Calculated properties

Within r2SCAN, a-Al₂O₃ with a Re₃Si overlayer (remark: a learned potential made the glass) is found to have a vacuum work function of the separated metal slab of 4.606 eV and a work of separation with slabs frozen at the interface geometry of 1.361 J/m².

Within r2SCAN, a-HfSiO₄ with a crystalline molybdenum overlayer, interfacial oxygen 7 nm⁻² (remark: a learned potential made the glass) is found to have a vacuum work function of the separated metal slab of 5.278 eV and a work of separation with slabs frozen at the interface geometry of 1.139 J/m².

Within r2SCAN, a-Al₂O₃ with a Zn₃Sn overlayer (remark: a learned potential made the glass) is found to have a vacuum work function of the separated metal slab of 4.244 eV and a work of separation with slabs frozen at the interface geometry of 0.647 J/m².

Within r2SCAN, largely disordered Cu3La on amorphous HfSiO4 with 7 O/nm² between them (remark: a learned potential made the glass) is found to have a vacuum work function of the separated metal slab of 2.692 eV.

a-ZrO₂ with a crystalline Ti₃W overlayer, interfacial oxygen 7 nm⁻² was studied in r2SCAN (remark: a learned potential made the glass), where its vacuum work function of the separated metal slab equals 4.111 eV and its work of separation with slabs frozen at the interface geometry equals 2.962 J/m².

Within r2SCAN, a-Al₂O₃ with a NbV overlayer (remark: a learned potential made the glass) is found to have a vacuum work function of the separated metal slab of 3.839 eV and a work of separation with slabs frozen at the interface geometry of 2.644 J/m².

crystalline WYC2 on amorphous Al2O3 was studied in r2SCAN (remark: a learned potential made the glass), where its vacuum work function of the separated metal slab equals 3.509 eV and its work of separation with slabs frozen at the interface geometry equals 3.176 J/m².

Within r2SCAN, a-Al₂O₃ with an aluminum overlayer (remark: a learned potential made the glass) is found to have a vacuum work function of the separated metal slab of 4.171 eV and a work of separation with slabs frozen at the interface geometry of 1.594 J/m².

a-HfO₂ with a Pt₃Sr overlayer was studied in r2SCAN (remark: a learned potential made the glass), where its vacuum work function of the separated metal slab equals 2.601 eV and its work of separation with slabs frozen at the interface geometry equals 2.234 J/m².

a-ZrO₂ with a Pb₃Cu overlayer was studied in r2SCAN (remark: a learned potential made the glass), where its vacuum work function of the separated metal slab equals 3.887 eV and its work of separation with slabs frozen at the interface geometry equals 0.221 J/m².

Within r2SCAN, a-ZrO₂ with a largely disordered PbTa overlayer, interfacial oxygen 7 nm⁻² (remark: a learned potential made the glass) is found to have a vacuum work function of the separated metal slab of 4.798 eV.

a-HfO₂ with a crystalline Ir₃Zr overlayer was studied in r2SCAN (remark: a learned potential made the glass), where its vacuum work function of the separated metal slab equals 4.101 eV and its work of separation with slabs frozen at the interface geometry equals 3.442 J/m².

Within r2SCAN, crystalline TiAlN2 on amorphous HfO2 with 2 O/nm² between them (remark: a learned potential made the glass) is found to have a vacuum work function of the separated metal slab of 4.581 eV and a work of separation with slabs frozen at the interface geometry of 4.046 J/m².

Within r2SCAN, a-ZrO₂ with a crystalline rhodium overlayer, interfacial oxygen 2 nm⁻² (remark: a learned potential made the glass) is found to have a vacuum work function of the separated metal slab of 5.652 eV and a work of separation with slabs frozen at the interface geometry of 1.709 J/m².

Within r2SCAN, crystalline WZrN2 on amorphous HfO2 with 2 O/nm² between them (remark: a learned potential made the glass) is found to have a vacuum work function of the separated metal slab of 5.094 eV and a work of separation with slabs frozen at the interface geometry of 2.405 J/m².

a-HfO₂ with a largely disordered Mg₃Pt overlayer, interfacial oxygen 2 nm⁻² was studied in r2SCAN (remark: a learned potential made the glass), where its vacuum work function of the separated metal slab equals 3.598 eV and its work of separation with slabs frozen at the interface geometry equals 2.885 J/m².

a-Al₂O₃ with a Ni₃Ga overlayer was studied in r2SCAN (remark: a learned potential made the glass), where its vacuum work function of the separated metal slab equals 4.421 eV and its work of separation with slabs frozen at the interface geometry equals 1.043 J/m².

Within r2SCAN, crystalline MoRe on amorphous Al2O3 with 4.5 O/nm² between them (remark: a learned potential made the glass) is found to have a vacuum work function of the separated metal slab of 5.163 eV and a work of separation with slabs frozen at the interface geometry of 1.929 J/m².

a-HfSiO₄ with a crystalline Re₃Ti overlayer, interfacial oxygen 4.5 nm⁻² was studied in r2SCAN (remark: a learned potential made the glass), where its vacuum work function of the separated metal slab equals 4.958 eV and its work of separation with slabs frozen at the interface geometry equals 1.485 J/m².

a-ZrO₂ with a largely disordered RuY overlayer, interfacial oxygen 4.5 nm⁻² was studied in r2SCAN (remark: a learned potential made the glass), where its vacuum work function of the separated metal slab equals 3.332 eV.

crystalline W3MoN4 on amorphous Al2O3 with 4.5 O/nm² between them was studied in r2SCAN (remark: a learned potential made the glass), where its vacuum work function of the separated metal slab equals 5.847 eV.

Within r2SCAN, a-Al₂O₃ with a NbSi₃ overlayer (remark: a learned potential made the glass) is found to have a vacuum work function of the separated metal slab of 4.668 eV and a work of separation with slabs frozen at the interface geometry of 1.321 J/m².

AgIr on amorphous HfO2 was studied in r2SCAN (remark: a learned potential made the glass), where its vacuum work function of the separated metal slab equals 4.117 eV and its work of separation with slabs frozen at the interface geometry equals 0.714 J/m².

a-HfO₂ with a crystalline TaW overlayer was studied in r2SCAN (remark: a learned potential made the glass), where its vacuum work function of the separated metal slab equals 4.766 eV and its work of separation with slabs frozen at the interface geometry equals 3.265 J/m².